Computed values

According to HSE06, Cu4Cd2TiSnSe4Te4 (#38) has a calculated band-gap energy of 0.96 eV.

According to r²SCAN, the (110) surface plane of Zr5Ru4Cu (#123) (9.1 Å slab) has a calculated band-gap energy of 0.00 eV.

According to PBEsol, the (110) surface plane of PtCu4 (#139) (5.8 Å slab) has a calculated band-gap energy of 0.00 eV.

According to HSE06, ordered Cd0.75Hg0.25Se (#26) has a calculated band-gap energy of 1.08 eV.

According to HSE03, the (110) surface plane of Hf5Te4 (#87) (7.5 Å slab) has a calculated band-gap energy of 0.00 eV.

According to r2SCAN+rVV10, the (110) surface plane of LaCoPdSb2 (#129) (6.8 Å slab) has a calculated band-gap energy of 0.00 eV.

At the HSEsol level, Y2NBi (#129) shows a calculated band-gap energy of 0.00 eV.

At the HSE06 level, Ba2CaB2Se2S4 (#2) shows a calculated band-gap energy of 2.88 eV.

According to HSE06, the (110) surface plane of pyrite-type GeN2 (6.6 Å slab) has a calculated band-gap energy of 0.00 eV.

According to HISS, HgAsP (#156) has a calculated band-gap energy of 0.00 eV.

At the HISS+SOC level, Hf3Ni2Si4 (#12) shows a calculated band-gap energy of 0.00 eV.

According to r2SCAN+SOC, the (100) surface plane of SrAuIn (#62) (11.5 Å slab) has a calculated band-gap energy of 0.00 eV.

At the HSE06 level, Ni9PbGe2 (#164) shows a calculated band-gap energy of 0.00 eV.

According to r²SCAN, the (110) surface plane of RuIr5Ga4 (#123) (8.0 Å slab) has a calculated band-gap energy of 0.00 eV.

At the HSEsol+SOC level, the (11-20) surface plane of Zn2InSb2 (#164) (8.6 Å slab) shows a calculated band-gap energy of 0.00 eV.

At the HSE06 level, the (100) surface plane of K2NaTiOF5 (#107) (8.8 Å slab) shows a calculated band-gap energy of 5.92 eV.